First-principles data

r²SCAN+U predicts that CsPuVI6 (#149) has a volume magnetization μ0M of 0.21 T.

r²SCAN predicts that VMn2As (#225) has a volume magnetization μ0M of 0.87 T and a spin polarization of the density of states at the Fermi level of -71 %.

r²SCAN+rVV10 gives Ba3Ru2O7 (#65) a volume magnetization μ0M of 0.29 T and a spin polarization of the density of states at the Fermi level of -78 %.

r²SCAN predicts that HfAgAu (#107) has a volume magnetization μ0M of 0.063 T and a spin polarization of the density of states at the Fermi level of 24 %.

r²SCAN gives Ca8In2Sn (C2/m) a volume magnetization μ0M of 0.046 T and a spin polarization of the density of states at the Fermi level of 34 %.

r²SCAN+U predicts that Tl3NpBr6 (#14) has a volume magnetization μ0M of 0.12 T.

r²SCAN predicts that Ni5Cu2Zn2 (#2) has a volume magnetization μ0M of 0.18 T and a spin polarization of the density of states at the Fermi level of -52 %.

r²SCAN gives Y6CoGa2 (P-62m) a volume magnetization μ0M of 0.10 T and a spin polarization of the density of states at the Fermi level of 46 %.

r²SCAN+U predicts that MgCrO3 (#2) has a volume magnetization μ0M of 0.48 T.

r²SCAN gives LaFeGa (#12) a volume magnetization μ0M of 0.31 T and a spin polarization of the density of states at the Fermi level of -25 %.

r²SCAN gives antiperovskite Mn3AgN (#221) a volume magnetization μ0M of 1.96 T and a spin polarization of the density of states at the Fermi level of -19 %.

r²SCAN+U predicts that NiRhF6 (R-3) has a volume magnetization μ0M of 0.37 T.

r²SCAN gives FeIr4Zn2Sn (#123) a volume magnetization μ0M of 0.45 T and a spin polarization of the density of states at the Fermi level of 27 %.

r²SCAN predicts that Na2Eu2Ti3O10 (#139) has a volume magnetization μ0M of 0.68 T and a spin polarization of the density of states at the Fermi level of 100 %.

r²SCAN+U+rVV10 predicts that KCaTiCl6 (#15) has a volume magnetization μ0M of 0.046 T.

r²SCAN+U gives FrVO(PO4) (#19) a volume magnetization μ0M of 0.081 T.